DFT results

Task: estimate the PBE result for Ga3InAs4 strained by +0.2% and capped with GaInPAs, anion layer first (remark: positive if it keeps its carrier in the second material).
Answer: ΔE_CB 0.210 eV

Q: What does HSE06 with PBE spin-orbit shift and PBE potential alignment give for In4P3As on In2PAs at +0% strain, anion first (remark: positive if it keeps its carrier in the second material)?
A: The ΔE_CB is 0.140 eV.

Task: estimate the r2SCAN result for GaAs/Ga3InAs4 (cation first, ε = +1% in Ga3InAs4) (remark: positive if it keeps its carrier in the second material).
Answer: ΔE_CB 0.138 eV

Task: estimate the LDA result for the cation-first Mg2Zn2Se3Te/In2PAs heterojunction with As–Be pairs at −0.3% substrate strain (remark: positive if it keeps its carrier in the second material).
Answer: ΔE_CB 0.367 eV